With HSE06 ΔSCF on r2SCAN+rVV10 geometries, we obtain for a surface Al atom (bonded to 3 N and F; 1.8 Å below the adsorbate-free surface's top heavy atom) beside intact adsorbed WF6 on AlN(0001), with three F for every four top Al atoms (coverage 1.00 per nm²) (remark: its lab check passed, but had no case like this; the slab has an unscreened polarization field; the slab's own field lowers the top's lines by roughly 0.55 eV against the substrate's; a bond of the surface opens) a core-level Al 2p3/2 binding-energy shift (relative to the substrate's own line) of 0.93 eV.

Calculations on an Al atom (bonded to O and 2 C, and to As of the surface) of intact adsorbed AlMe2(OiPr) on pristine GaAs(110) (at a coverage of 0.74/nm²) with PBEsol ΔSCF on r2SCAN+rVV10 geometries (remark: not checked against measurements) yield a core-level Al 2p3/2 binding-energy shift (relative to Al bonded to O and 2 C in gaseous AlMe2(OiPr)) of -1.42 eV.

Calculations on a surface Al atom (bonded to 6 Ru and 4 Al, and to Mg of the adsorbate; 0.1 Å below the adsorbate-free surface's top heavy atom; one of 2 alike) beside intact adsorbed MgCp2 on bare RuAl(110) (coverage 1.00 per nm²) with PBEsol ΔSCF on r2SCAN+rVV10 geometries (remark: its lab check passed, but had no case like this; partly dissociated, with a bond stretched by over 18%; at best metastable, as a reacted form is lower) yield a core-level Al 2p3/2 binding-energy shift (relative to the substrate's own line) of 0.26 eV.

Calculations on an Al atom (bonded to 3 C, and to O of the surface) of intact adsorbed AlEt3 on bare monoclinic ZrO2(-111) (coverage 0.75 per nm²) with HSE06 ΔSCF on r2SCAN+rVV10 geometries (remark: not checked against measurements) yield a core-level Al 2p3/2 binding-energy shift (relative to Al bonded to 3 C in gaseous AlEt3) of -1.76 eV.